Simulation summary

Ge(110) with a monolayer of H (one on each outermost Ge atom), etch step (*Ge)(*GeH)2GeF + HF(g) → (*GeH)2GeF2 + *GeH (HF breaking the Ge-Ge back bond), 1.36 nm² cell by HSE06-D3(BJ)//r2SCAN+rVV10 (remark: not checked against measurements) -> adsorption energy before reaction (negative if bound) -0.40 eV, reaction energy (from the separated reactants to the product) 0.13 eV
the reactant complex of the gas-phase ligand exchange Ru(CH3)Cp(CO)2 + Zn(C2H5)2 → Ru(C2H5)Cp(CO)2 + Zn(C2H5)(CH3), singlet by PBE0-D3(BJ)//ωB97X-D3(BJ) (remark: not checked against measurements) -> enthalpy at 298 K relative to the separated reactants -15.9 kJ/mol
InGaZnO4 (R3m) with P on 11.1% of the Ga sites (1.4×10²¹ cm⁻³), crystal with Ga and Zn in separate layers, periodic array of neutral dopants, at the undoped r2SCAN lattice, site symmetry m, no spin-orbit coupling by r2SCAN (remark: not checked against measurements; another form is close in energy, and other methods may prefer it) -> number of free electrons per dopant 2
TiN/o-Hf0.5Zr0.5O2/TiN stack in short circuit ((001)-oriented Pca2_1 film, N-terminated (111) electrodes), 8 cation planes thick, ordered alloy, rock-salt TiN strained to fit the film, abrupt single-domain model, polarization counted from cubic fluorite, with 1 O added for each outermost cation at its top interface, polarized toward the top interface by r2SCAN+rVV10 (remark: the same calculation in HSE06 missed its lab check; an electrode reconstructed) -> electron barrier (interface that the polarization points away from) 2.12 eV, electron barrier (interface that the polarization points toward) 2.26 eV, hole barrier (interface that the polarization points away from) 2.48 eV, hole barrier (interface that the polarization points toward) 2.35 eV